When PbHg2ZnTe4 (P-4m2, tetragonal) is calculated with MS-B86bl, the heat of formation is -0.23 eV atom⁻¹. When Cs2PtCl2Br2 (Pmm2, orthorhombic) is calculated with HSE06, the calculated band gap is 3.37 eV. When Na3SH (Pm-3m, cubic) is calculated with PET-OMat-S (machine-learned potential), the mean atomic volume is 17.4 Å3/atom. When Sr9P5N (Cm, monoclinic) is calculated with PBEsol, the electron band mass is 0.26 m0. When MgHgO2 (R-3m) is calculated with PBEsol+D3(BJ), the electron band mass is 0.43 m0. When In2SnTe3S2 (P1, triclinic) is calculated with HSE06 (remark: doubtful), the electron band mass is 0.35 m0. When Y2Sc3In2N7 (R3m, rhombohedral) is calculated with r²SCAN+D3(BJ)+SOC (remark: doubtful: it includes the strain energy of another functional's geometry), the heat of formation is -1.52 eV atom⁻¹. We ran GAM on Ag5Li (Pmmm) (remark: doubtful: it relaxed to a cell whose proportions differ from the given one's by over 8%) and found that its mean atomic volume is 19.1 Å3/atom. When Zr2AgAl3 (R-3m, rhombohedral) is calculated with PET-OMat-S (machine-learned potential), the stiffness matrix element C44 is 73.52 GPa, the VRH Poisson's ratio is 0.217, the speed of sound (longitudinal, polycrystalline) is 6.117 km/s, the aggregate shear-wave velocity VS is 3.675 km/s and the Debye temperature ΘD from the average sound velocity is 461.6 K. We ran rSCAN on RuPd5 (P-62m, hexagonal) (remark: doubtful: it includes the strain energy of another functional's geometry) and found that its heat of formation is 0.16 eV atom⁻¹. We ran HISS on Si6CSn2Ge3 (C2, monoclinic) (-0.8% (001) biaxial strain) and found that its calculated minimum direct band gap is 0.744 eV, its strain-induced change in total energy is 1.675 meV/atom and its average in-plane stress (σxx + σyy)/2 (tensile > 0) is -1.671 GPa. We ran OFR2 on Ag3In2GaO6 (C2/m, monoclinic) and found that its AgInO2–AgGaO2 mixing energy (R-3m endmembers as reference) is 12.29 meV/atom. We ran LDA on Ti2ZrRh (P4/mmm, tetragonal) (remark: doubtful: it includes the strain energy of another functional's geometry) and found that its heat of formation is -0.40 eV atom⁻¹. We ran PBEsol on NiCu3In2 (P-3m1, trigonal) and found that its density of states N(E) averaged over approximately EF ± 0.2 eV is 0.309 states/eV per atom. We ran r2SCAN on In2AlP2As (Cm) (at 1 GPa) (remark: without LO-TO splitting) and found that its highest optical phonon frequency at Γ is 413 cm^-1. We ran SevenNet-l3i5 (machine-learned potential) on Cu2Co2PtNi (P4/mmm) (+1% biaxial strain in the (001) plane, other dimensions held) and found that its min. optical phonon freq. at Γ (imag. as negative) is 76.41 cm^-1. We ran MS0 on LuLaC2 (R-3m, rhombohedral) (same cell size and shape as LuLaO2) and found that its density of states N(E) averaged over approximately EF ± 0.2 eV is 1.210 states/eV per atom. When Ni6SiAs (P4/mmm, tetragonal) is calculated with optB86b-vdW, the heat of formation is -0.32 eV atom⁻¹. When Ga3AlN3As (Pm, monoclinic) is calculated with PBEsol, the heat of formation is -0.42 eV atom⁻¹. When Ca2Mg4TeS5 (C2/m, monoclinic) is calculated with GAM, the CaMg2S3–CaMg2Te3 mixing energy (P-3m1 endmembers as reference) is 41.27 meV/atom. We ran HSE06 on BeCd2Zn5Te8 (R3m, rhombohedral) and found that its calculated band gap is 1.87 eV. We ran HSE06 on δ-Pd2Al3 (remark: without LO-TO splitting) and found that its highest optical phonon frequency at Γ is 334 cm^-1. When B3NP2 (Imm2, orthorhombic) (+2.4% uniaxial deformation along [001]) is calculated with PBEsol, the strain-induced change in total energy is 6.415 meV/atom and the tension-positive uniaxial stress is 9.152 GPa. We ran PBEsol on TaVIr2 (I-4m2, tetragonal) (same cell size and shape as TaCoIr2) and found that its min. optical phonon freq. at Γ (imag. as negative) is 131.7 cm^-1. We ran PBEsol on LuO2 (Immm, orthorhombic) (remark: without LO-TO splitting) and found that its highest optical phonon frequency at Γ is 885 cm^-1. We ran BLYP on Ba4SrTe5 (I4/mmm, tetragonal) (remark: doubtful) and found that its electron band mass is 0.40 m0. We ran SG4 on Ta2VSi2Ge (Cmmm, orthorhombic) and found that its density of states N(E) averaged over approximately EF ± 0.2 eV is 0.538 states/eV per atom. When Ti5AlMo3Ni3 (Cmm2, orthorhombic) is calculated with EAM (force field), the modulus of rigidity (Hill average) is 53.17 GPa, the Young's modulus (Voigt–Reuss–Hill average) is 140.2 GPa, the maximum zone-centre vibrational frequency of the computational cell is 281.4 cm^-1, the VRH Poisson's ratio is 0.319, the speed of sound (longitudinal, polycrystalline) is 5.534 km/s and the aggregate shear-wave velocity VS is 2.856 km/s. When AcInSe2 (R-3m) is calculated with PET-OMat-S (machine-learned potential), the heat of formation is -1.35 eV atom⁻¹. When Ba2MgS2I2 (I4/mmm, tetragonal) is calculated with HSE06, the calculated minimum direct band gap is 3.612 eV. We ran PET-OMAD-S (machine-learned potential) on Sc2InAlN4 (R3m, rhombohedral) and found that its stiffness matrix element C44 is 109.0 GPa, its VRH Poisson's ratio is 0.246, its speed of sound (longitudinal, polycrystalline) is 8.172 km/s, its aggregate shear-wave velocity VS is 4.743 km/s and its Debye temperature ΘD from the average sound velocity is 709.3 K. When ZnHg3Te4 (P-43m) is calculated with LDA, the mean atomic volume is 32.2 Å3/atom.